Simulation summary

| formula | symmetry | system | functional | remark | result |
|---|---|---|---|---|---|
| LaYPd2 | Amm2 | - | PBEsol | - | lowest optical phonon at the zone centre (negative if imaginary) 78.38 cm⁻¹; electron-phonon coupling constant λ 0.315; electrons' mean free path at 300 K 6.927 nm |
| tetragonal Ga<sub>6</sub>P<sub>2</sub>As<sub>3</sub>Sb | P-4m2, No. 115 | constrained to the In<sub>6</sub>P<sub>2</sub>As<sub>3</sub>Sb lattice | PBEsol | - | lowest optical phonon at the zone centre (negative if imaginary) 44.21 cm⁻¹ |
| hexagonal SnBeSeTe | P6<sub>3</sub>mc, No. 186 | - | r2SCAN+rVV10 | - | lowest optical phonon at the zone centre (negative if imaginary) 14.96 cm⁻¹ |
| trigonal Cs<sub>2</sub>Y<sub>2</sub>S<sub>3</sub>Te | P3m1, No. 156 | (0001)-plane biaxial strain: -1.5% | PBEsol | - | lowest optical phonon at the zone centre (negative if imaginary) 39.95 cm⁻¹; mean electronic relative permittivity 6.146; long-wavelength refractive index (mean over directions) 2.479 |
| orthorhombic IrAlO<sub>4</sub> | Cmmm, No. 65 | - | PBEsol | - | lowest optical phonon at the zone centre (negative if imaginary) 165.5 cm⁻¹; electron-phonon coupling constant λ 0.131; electrons' mean free path at 300 K 12.23 nm |
| rhombohedral CuSiSbS | R3m, No. 160 | - | r2SCAN | - | lowest optical phonon at the zone centre (negative if imaginary) 62.85 cm⁻¹ |
| Y3B2 | R-3m | - | rVV10 | - | lowest optical phonon at the zone centre (negative if imaginary) 58.26 cm⁻¹ |
| cubic ZrCuPdAl | F-43m, No. 216 | - | PBEsol | - | lowest optical phonon at the zone centre (negative if imaginary) 106.7 cm⁻¹; electron-phonon coupling constant λ 0.565; electrons' mean free path at 300 K 4.159 nm |
| tetragonal LiNaCl<sub>2</sub> | I-42d, No. 122 | - | SevenNet-l3i5+D3(BJ) (machine-learned potential) | - | lowest optical phonon at the zone centre (negative if imaginary) 72.13 cm⁻¹ |
| rhombohedral AsAt<sub>3</sub> | R-3, No. 148 | - | PET-MAD-S 1.6+D3(BJ) (machine-learned potential) | - | lowest optical phonon at the zone centre (negative if imaginary) 26.99 cm⁻¹ |
| orthorhombic Mn<sub>7</sub>S<sub>3</sub>Te<sub>4</sub> | Imm2, No. 44 | - | r2SCAN | not the ground state | lowest optical phonon at the zone centre (negative if imaginary) 28.68 cm⁻¹ |
| monoclinic PdSe<sub>2</sub> (palladium diselenide) | P2<sub>1</sub>/c, No. 14 | (001)-plane biaxial strain: -2% | r2SCAN+rVV10 | - | lowest optical phonon at the zone centre (negative if imaginary) 80.54 cm⁻¹ |
| orthorhombic BaAlGaPo<sub>4</sub> | I222, No. 23 | - | HSE06 | - | lowest optical phonon at the zone centre (negative if imaginary) 21.28 cm⁻¹ |
| Ti4CuAl5 | P-6m2 | - | MACE-MPA-0 (machine-learned potential) | - | lowest optical phonon at the zone centre (negative if imaginary) 61.02 cm⁻¹ |
| tetragonal SrCdBiF | P4/nmm, No. 129 | +1% uniaxial strain parallel to [110] | PBEsol | - | lowest optical phonon at the zone centre (negative if imaginary) 36.23 cm⁻¹ |
| tetragonal MnCuZn<sub>6</sub> | P4/mmm, No. 123 | (001)-plane biaxial strain: +2% | HSE06 | - | lowest optical phonon at the zone centre (negative if imaginary) 52.46 cm⁻¹ |